Computed values

Compound; Space group; Theory; Calculated band gap [eV]
K2Cu(C2H3O2N3)2·4H2O; P21/c, #14; HSE06; 4.2